DFT results

HSE06 gives tetragonal ordered InAs0.5Sb0.5 (P4/nmm) (remark: doubtful: it includes the strain energy of another functional's geometry) a formation enthalpy of -0.01 eV/atom.